Computed values

When an In atom (neighbours O at 2.06, 2.06, 2.09, 2.18 and 2.23 Å; nearest metal Zn at 2.89 Å; 3.54 Å from the defect) at an O vacancy holding one H (charge 0; as H on metal; the missing O was bonded to 1 In and 2 Ga; nearest metals Ga at 1.6 Å, In at 2.1 Å, Ga at 2.4 Å, In at 3.5 Å and Zn at 3.5 Å) in a-InGaZnO$_{4}$ (low density, 5.53 g/cc) is calculated with HSE06 on r2SCAN geometries (remark: not checked against measurements; a learned potential made the glass; this method's Ga and In couplings were 30 to 70% too small in two measured radicals; the isotropic part lacks core polarization; this form is never the stable one in HSE06), the ¹¹⁵In Fermi contact hyperfine coupling is 29.4 MHz, the ¹¹⁵In A-tensor principal value (smallest by absolute value) is 23.3 MHz, the principal ¹¹⁵In hyperfine coupling constant of intermediate magnitude is 23.9 MHz and the largest-magnitude principal value of the ¹¹⁵In hyperfine tensor is 41.0 MHz.